First-principles data

With EAM (force field), we obtain for Ni₅Pt₆Co (Cmmm) (remark: without LO-TO splitting) a top zone-centre optical mode of 245 cm^-1.

Calculations on Gd₄Sb₃ (I-43d) with GGA-PBEsol yield a density of states within about 0.4 eV of the Fermi energy of 3.054 states/eV per atom, a spin polarisation in the vicinity of the Fermi level of -76.14 % and a maximum atom-resolved spin moment of 7.239 μB.

Calculations on vanadium-site indium in CsCl-type RuV (6.25% In-doped) with r²SCAN yield a density of states within about 0.4 eV of the Fermi energy of 1.339 states/eV per atom.

Calculations on zinc-site lead in orthorhombic ZnCu₂SiS₄ (1 of 4 replaced) with r2SCAN+rVV10 yield a substitution energy of 1.4 eV.

Calculations on gallium-site tin in GaPtHf (P-62c) (1 of 12 replaced) with OFR2 (remark: doubtful: it includes the strain energy of another functional's geometry) yield a substitution energy of 0.5 eV.

Calculations on the neutral nickel vacancy (site 3 of 4) in Ni₉Mn₂Sb (P4/mmm) (48-atom cell, μi = μi(pure element)) with SevenNet-l3i5 (machine-learned potential) yield a formation energy of 1.4 eV.

With r²SCAN, we obtain for Nb₄N₅(110) (I4/m) (d_slab = 9.7 Å) a surface energy per unit area of 2.3 J m-2.

Calculations on AlCuNiZr (P-6m2) with MACE-MPA-0 (machine-learned potential) yield a C44 of 62.08 GPa, a Voigt-Reuss-Hill Poisson ratio ν_VRH of 0.291, an aggregate compressional wave velocity VP of 5.886 km s⁻¹, a polycrystalline shear wave velocity of 3.198 km s⁻¹ and a θD^el of 429.2 K.

With SG4, we obtain for selenium-site arsenic (site 5 of 5) in Cd₄Mg₂Se₅Te (P1) (1 of 20 replaced) (remark: doubtful: it includes the strain energy of another functional's geometry) a substitution energy of 2.3 eV.

Calculations on MoZrO₄ (I4₁/amd) with HSE yield a magnetization M of 0.3 μ_B/atom.

Calculations on BiAuTe(001) (P2₁3) (d_slab = 3.4 Å) with r²SCAN yield an IP of 5.0 eV.

Calculations on the neutral lead vacancy (4-fold site) in BiPb₃Pt (P4₂/mnm) (40-atom cell, μi = μi(pure element)) with r²SCAN (remark: doubtful) yield a formation energy of 1.1 eV.

With r²SCAN, we obtain for the (001) surface of MgHgO2 (C2/c) (8.0 Å film) an IP of 6.0 eV.

With HSE, we obtain for niobium-site tantalum in NbScO₄ (Pnc2) (1 of 8 replaced) (remark: doubtful: it includes the strain energy of another functional's geometry) a substitution energy of -0.5 eV.

With GGA-PBEsol, we obtain for Sn₅Pt₂(10-11) (R-3m) (d_slab = 3.9 Å) an electron work function of 4.3 eV.

With OFR2, we obtain for bismuth-site lead in BiZnTi₆ (Pm-3) (1 of 4 replaced) a density of states within about 0.4 eV of the Fermi energy of 1.378 states/eV per atom.

Calculations on Ag₂CaGeSi(100) (I4mm) (d_slab = 4.3 Å) with GGA-PBEsol yield an electron work function of 3.7 eV.

Calculations on oxygen-site nitrogen (site 1 of 3) in Al₃Ga₂O₈ (C2/m) (1 of 16 replaced) with SevenNet-0 (machine-learned potential) yield a substitution energy of 4.8 eV.

Calculations on the (110) surface of Ti2NbCN2 (I4mm) (10.7 Å film) with HSE (remark: doubtful: it includes the strain energy of another functional's geometry) yield a surface energy per unit area of 1.5 J m-2.

With HSE, we obtain for a neutral Cu-on-Mg antisite (next to 1 Cu, 12 Mg and 1 Y) in Mg11YCu (C2/m) (52-atom cell) a density of states within about 0.4 eV of the Fermi energy of 0.424 states/eV per atom.

With GGA-PBEsol, we obtain for AsTeS2 (P1) an a-axis length of 4.686 Å, a cell parameter along the b axis of 5.923 Å and a lattice constant c of 8.545 Å.

With WC, we obtain for a neutral Ga vacancy in ZnGaBi (F-43m) (24-atom cell, from the pure elements) (remark: doubtful) a formation energy of 0.2 eV.

Calculations on the (10-10) surface of Ni2Zn2Ge (P-3m1) (3.4 Å film) with HSE (remark: doubtful) yield an electron work function of 4.3 eV.

With r2SCAN+SOC, we obtain for NbW₂TiO₈(100) (Cmm2) (d_slab = 10.1 Å) an electron work function of 3.9 eV.

Calculations on CuBa₂Ge₃ (Fmmm) with HLE17 yield a density of states within about 0.4 eV of the Fermi energy of 0.293 states/eV per atom.

Calculations on PdMgSrSi₂ (I-4m2) with DFT-LDA (remark: doubtful: it includes the strain energy of another functional's geometry) yield a formation energy per atom of -0.6 eV/atom.

With HSE, we obtain for SnPd₆La₂(10-11) (P-3m1) (d_slab = 7.7 Å) a theoretical E_gap of 0.0 eV.

Calculations on titanium-site tantalum in TiSe₂ (C2/m) (1 of 12 replaced) with r2SCAN+D3(BJ) yield a density of states within about 0.4 eV of the Fermi energy of 0.343 states/eV per atom.

With PET-OMAD-S (machine-learned potential), we obtain for Te substituting for P (4-fold site) in LaRh2P2 (Fmmm) (1 in 12) a substitution energy of 2.0 eV.

Calculations on EuVO4 (I41/a) with PET-OMat-S (machine-learned potential) yield a volume of 13 Å3/atom.

Calculations on Ga₂RaBr₆ (R3) with mTASK (remark: doubtful) yield an effective mass of electrons of 3.66 m_e.

Calculations on ordered HfTa₁.₅Nb₁.₅C₄ (C2/m) with GGA-PBEsol yield a density of states within about 0.4 eV of the Fermi energy of 0.320 states/eV per atom, an arithmetic mean of the Voigt and Reuss shear moduli of 217.9 GPa, a Hill-averaged Young's modulus of 530.2 GPa and a Voigt-Reuss-Hill Poisson ratio ν_VRH of 0.217.